| Formula | System | Method | Remark | (0/-1) defect level below the bottom of the conduction band [eV] | (-1/-2) defect level below the bottom of the conduction band [eV] | (0/-1) defect level above the top of the valence band [eV] | (-1/-2) defect level above the top of the valence band [eV] |
|---|---|---|---|---|---|---|---|
| interstitial O in loosely packed, low-density amorphous InGaZnO₄ (4.75 g/cm³) | site of a peroxide dumbbell at defect charge 0, one O lying 1.90 and 1.95 Å from two Ga atoms, its partner 2.07 Å from Zn and 2.33 Å from In | DD-PBE0 | a learned potential made the glass; not checked against measurements, and a related check on crystals missed; a single hole may be bound too weakly; one site in one model | 1.57 | 1.82 | 2.70 | 2.45 |